{"compound": "α-aluminum(III) oxide", "system": "N-Si pair (N_O–Si_Al), q = +1, S = 1/2, approximately C1 symmetry", "method": "r2SCAN on HSE06 geometries", "summed spin population Σρ(Al) [electrons]": 0.02, "summed spin population Σρ(N) [electrons]": 0.80, "summed spin population Σρ(O) [electrons]": 0.18, "summed spin population Σρ(Si) [electrons]": -0.01}
{"compound": "wurtzite aluminium nitride", "system": "Hg on the Al site, q = +1, S = 1, approx. Cs point group", "method": "PBEsol on HSE06 geometries", "summed spin population Σρ(Al) [electrons]": 0.06, "summed spin population Σρ(Hg) [electrons]": 0.20, "summed spin population Σρ(N) [electrons]": 1.74}